DFT results

[GLLB-SC] Si2CN4 (Aea2), (010)-plane biaxial strain: -4.5%: calculated minimum direct band gap = 7.106 eV